Calculated properties

Task: estimate the LAK on r2SCAN geometries result for an O atom (bonded to 1 In and 2 Ga; 2.60 Å from the defect) at interstitial H (charge +1; as a hydroxyl; nearest metals Ga at 2.5 Å, Ga at 2.6 Å, In at 2.7 Å, In at 2.8 Å and In at 2.9 Å) in indium gallium oxide (amorphous, 2 In per 1 Ga) (remark: such values missed their lab check; a learned potential made the glass).
Answer: nuclear quadrupole coupling constant C_Q of ¹⁷O 4.19 MHz

Task: estimate the LAK on r2SCAN geometries result for an O atom (bonded to 1 In and 3 Zn; 3.68 Å from the defect) at interstitial H (charge -1; as a hydroxyl; nearest metals Zn at 2.0 Å, Zn at 2.2 Å, Zn at 2.6 Å, In at 2.6 Å and Zn at 2.7 Å) in indium zinc oxide (amorphous, 1 In per 3 Zn) (remark: such values missed their lab check; a learned potential made the glass; it may ionize in a larger cell; metals trap two of the electrons, and in HSE06 such forms are almost never as stable as charge +1).
Answer: nuclear quadrupole coupling constant C_Q of ¹⁷O 3.01 MHz

Q: What does HSE06 on r2SCAN geometries give for an O atom (bonded to 1 Ga and 2 Zn at 1.79 to 1.95 Å) in non-crystalline InGaZnO4 formed by cooling at 3 kelvin per picosecond (defect-free, melt-quenched sample 4) (remark: such values missed their lab check; a learned potential made the glass)?
A: The nuclear quadrupole coupling constant C_Q of ¹⁷O is 3.55 MHz.

Q: What does r²SCAN give for an O atom (bonded to 3 In; 3.24 Å from the defect) at an O vacancy (charge +2; the missing O was bonded to 3 In and 1 Zn; nearest metals In at 2.3 Å, In at 2.7 Å, Zn at 2.7 Å, In at 2.8 Å and In at 3.4 Å) in In-Ga-Zn oxide (amorphous, 5:1:3 metal atomic ratio) (remark: such values missed their lab check; a learned potential made the glass; includes a lasting rearrangement of the glass)?
A: The nuclear quadrupole coupling constant C_Q of ¹⁷O is 4.51 MHz and the asymmetry ηQ of the quadrupole coupling tensor is 0.76.

Task: estimate the LAK on r2SCAN geometries result for an O atom (bonded to 2 In and 1 Ga at 1.81 to 2.07 Å) in indium gallium oxide (amorphous, 3 In per 1 Ga) (defect-free, melt-quenched sample 3) (remark: such values missed their lab check; a learned potential made the glass).
Answer: nuclear quadrupole coupling constant C_Q of ¹⁷O 5.83 MHz

Task: estimate the LAK on r2SCAN geometries result for an O atom (bonded to 2 In and 1 Ga; 2.71 Å from the defect) at an O vacancy (charge 0; the missing O was bonded to 2 In and 2 Zn; nearest metals Zn at 1.6 Å, In at 1.7 Å, In at 2.4 Å, Zn at 2.4 Å and Zn at 3.7 Å) in In-Ga-Zn oxide (amorphous, 2:1:3 metal atomic ratio) (remark: such values missed their lab check; a learned potential made the glass).
Answer: nuclear quadrupole coupling constant C_Q of ¹⁷O 3.42 MHz

Q: What does LAK on r2SCAN geometries give for an O atom (bonded to 3 Ga; 2.61 Å from the defect) at interstitial H (charge -1; as H on metal; nearest metals Ga at 1.5 Å, Ga at 2.5 Å, In at 2.5 Å, Ga at 3.0 Å and Ga at 3.2 Å) in indium gallium oxide (amorphous, 1 In per 5 Ga) (remark: such values missed their lab check; a learned potential made the glass; usually not the lowest form at this charge; includes a lasting rearrangement of the glass)?
A: The nuclear quadrupole coupling constant C_Q of ¹⁷O is 6.35 MHz.

Q: What does r²SCAN give for an O atom (bonded to 3 In and 1 Ga; to 3 In without the defect; 3.60 Å from the defect) at an O vacancy (charge 0; the missing O was bonded to 1 In and 2 Ga; nearest metals Ga at 1.6 Å, In at 2.2 Å, Ga at 3.1 Å, Ga at 3.7 Å and In at 3.8 Å) in amorphous In-Ga oxide (In:Ga = 1:1) (remark: such values missed their lab check; a learned potential made the glass)?
A: The nuclear quadrupole coupling constant C_Q of ¹⁷O is -4.12 MHz and the asymmetry ηQ of the quadrupole coupling tensor is 0.45.